Simulation summary

Task: estimate the GGA-PBEsol result for monoclinic ordered CuIn₀.₅Al₀.₅O₂ (P2/m).
Answer: cell volume per atom 11.7 A^3/atom

Q: What does DFT-LDA give for SrCoCuZn (R3m) (on the lattice of SrPdCuZn)?
A: The net spin moment is 0.13 μB/atom.

Task: estimate the SevenNet-l3i5 (machine-learned potential) result for orthorhombic MnFeCo₃Ni₃ (Cccm).
Answer: aggregate shear-wave velocity V_S 3.202 km s⁻¹ and Debye temperature from elastic wave velocities 480.0 K

Task: estimate the GGA-PBEsol result for tetragonal FeIrPt₆ (I4/mmm) ((001)-plane biaxial strain: +1%).
Answer: calculated band gap E_g 0.00 eV

Q: What does GGA-PBEsol give for orthorhombic NbMoO₅ (Pmma)?
A: The formation energy from the elements is -2.26 eV atom⁻¹.

Q: What does rSCAN give for tetragonal K₂FeFCl₄ (P4/mmm) (remark: not the ground state)?
A: The cell volume per atom is 25.4 A^3/atom.

Q: What does HSE give for cubic Ca₃GeO₅ (P4̄3m)?
A: The effective mass of electrons is 0.42 mₑ.

Task: estimate the MEAM (force field) result for orthorhombic Cr₃Fe₅ (Cmmm) ((001)-plane biaxial strain: -2%).
Answer: cell volume per atom 11.8 A^3/atom

Task: estimate the PET-MAD-S 1.6 (machine-learned potential) result for tetragonal Zr₂GeP₃ (P4̄m2).
Answer: lowest ω_opt(Γ) (< 0 if imaginary) 92.85 1/cm

Task: estimate the GGA-PBEsol result for hexagonal V₄PbC₂As (P6̄m2).
Answer: lowest ω_opt(Γ) (< 0 if imaginary) 61.57 1/cm

Q: What does r²SCAN give for tetragonal ZrCdAl₂ (P4/mmm) (in the unit cell of ZrGaAl₂)?
A: The bulk elastic modulus is 145 GPa.

Q: What does r2SCAN+rVV10 give for tetragonal germanium selenide (I4/mmm)?
A: The near-Fermi-level density of states (DOS, window half-width ≈ 0.2 eV) is 0.037 states/eV per atom.

Task: estimate the SCAN+rVV10 result for orthorhombic Ba₂ZnAl (Imm2) (remark: doubtful).
Answer: near-Fermi-level density of states (DOS, window half-width ≈ 0.2 eV) 0.735 states/eV per atom

Task: estimate the r²SCAN result for In8Sn3 (C2/m) (remark: doubtful: the k-mesh, or the interpolation on it, may be too coarse).
Answer: unit-cell edge length a 10.33 Å, b-axis lattice constant 4.926 Å, c-axis lattice parameter 11.88 Å and conventional unit-cell parameter β 104.2 degrees

Q: What does r²SCAN give for cubic MnRhCoGe (F4̄3m) (remark: without LO-TO splitting)?
A: The ω_max(Γ) is 260 1/cm.

Task: estimate the GGA-PBEsol result for Eu2Pd2Ag (C2/c).
Answer: net spin moment 2.80 μB/atom